Calculations on a neutral O interstitial in rhombohedral KNbO3 [R3m] (35-atom cell, from the pure elements) with DFT (LDA) (remark: doubtful: it includes the strain energy of another functional's geometry) yield a formation energy of 0.86 eV. With MACE-MPA-0 (machine-learned potential), we obtain for neutral oxygen at an interstitial site (O_{i}) in tetragonal Cd3Se2Te [I-4m2] (30-atom host supercell, chemical potentials taken from the elemental phases) a formation energy of -0.08 eV. Calculations on neutral boron at an interstitial site (B_{i}) in orthorhombic Sc4Sb3Te [Cmmm] (32-atom host supercell, chemical potentials taken from the elemental phases) with WC (remark: doubtful: it includes the strain energy of another functional's geometry) yield a formation energy of 2.24 eV. With hybrid DFT (HSE06), we obtain for a neutral H interstitial in BeH2 [I-42d] (48-atom cell, Be-rich) (remark: doubtful: it includes the strain energy of another functional's geometry) a formation energy of 2.97 eV.